When Sr3MoO6 [R-3] is calculated with r2SCAN, the bulk modulus K is 102 GPa.